Simulation summary

a free pair of neutral sodium and phosphorus atoms (most stable electronic state found, E = 0 for the dissociated atoms) was studied in scalar-relativistic CCSD(T) (remark: not checked against measurements), where its interatomic potential at 2.4 Å equals -1.005 eV.
Within HSE06-D3(BJ)//r²SCAN+rVV10, the etch step (*O)3SiCl + HF(g) → (*O)2SiClF + *OH (HF breaking the Si-O back bond) on amorphous SiO2 with 4.1 OH per nm² (at the Si that starts bonded to O at 1.61, O at 1.63, O at 1.64 and Cl at 2.01 Å, whose 1.64 Å bond breaks, 1.45 nm² cell) (remark: not checked against measurements; one patch of a glass that a learned potential made; one site of one small amorphous model; the surface is metastable, as it has a lower form) is found to have a reactant adsorption energy (negative if bound) of -0.63 eV, a relative energy of the product (separated reactants = 0) of -1.18 eV and a ΔE<sub>rxn</sub> (separated reactants → product, best site found) of -1.61 eV.
the reaction COH* → CO* + H* on Al/Co-terminated CoAl(110) was studied in optB88-vdW//rev-vdW-DF2 (remark: the same calculation in rev-vdW-DF2 missed its lab check), where its E<sub>a</sub> from the adsorbed reactant equals 0.93 eV.
Within transition-state theory on optB88-vdW//r²SCAN+rVV10, the reaction O-H* + MoO2Cl2 → O-MoO2Cl* + HCl at a full inhibitor layer of butanethiol (bound by BuSH + OH* → C4H9S* + H2O; 3.3 per nm²) on amorphous HfO<sub>2</sub> with 6.7 OH per 100 Å² of surface (cell footprint 1.19 nm², gas pressure set to 10 Pa) (remark: not checked against measurements; from a constrained structure, not a true saddle; one patch of a glass that a learned potential made; the top may be a constrained point on the way into the layer; with estimated vibrations) is found to have a log₁₀ of the net reaction rate per surface site (s⁻¹) at 250 °C, side reactions ignored of 1.0, a log₁₀ of the net reaction rate per surface site (s⁻¹) at 400 °C, side reactions ignored of 0.6 and a log₁₀ of the net reaction rate per surface site (s⁻¹) at 550 °C, side reactions ignored of 0.4.